* Au3Cu2 in R-3m, on the lattice of Pd3Cu2: r²SCAN average distance from each atom to its closest neighbor 2.534 angstrom, average of the 12 shortest interatomic distances from the Au site 2.746 angstrom
* NbWGe2Si2 in #12, +1.6% biaxial (001) strain at constant perpendicular cell length: r²SCAN average distance from each atom to its closest neighbor 2.692 angstrom, distance from niobium to the closest atom in its first coordination shell 2.743 angstrom, maximum first-shell Nb–neighbour separation r_max 2.764 angstrom